crystal & space group & system & theory & result \\
\hline
Nb1 O8 Ti3 & Cm & - & r2SCAN & a-axis length 10.32 angstrom; length of lattice vector b 3.848 angstrom; lattice parameter c 7.694 angstrom \\
Ba2SH2 & P-3m1 & Sb substituting for S, 1 in 6 & HSE06 & a-axis length 4.564 angstrom; lattice parameter c 7.348 angstrom; average distance from the impurity site to the 6 nearest atoms 3.391 angstrom; relative change in mean atomic volume 3.207 % \\